According to LDA, neutral antisite Sn on the Te sublattice in SnTe (R-3m) ((0001) biaxial strain ε = +0.75%, 32-atom cell, Te-rich limit) has an E_form of 1.80 eV.
According to PBEsol+SOC, the (10-10) surface of Re2C (P63/mmc) (5.0 Å film) (remark: doubtful: it includes the strain energy of another functional's geometry) has a surface formation energy of 3.41 J/m^2.
At the MACE-MPA-0+D3(BJ) (machine-learned potential) level, In5GaAl2P6Sb2 (Pm) shows a compression modulus of 67 GPa.
At the r²SCAN level, Co substituting for Rh in YRh2Si2 (I4/mmm) (1 in 10) shows a substitution energy of 1.15 eV.